- ordered In0.5Sc0.5N (P-3m1), P-3m1 order with 50% unlike pairs: PBEsol volume per atom 14 Å³ per atom
- niobium oxydiiodide (C2/m): LDA (remark: doubtful) average electron effective mass 0.41 m₀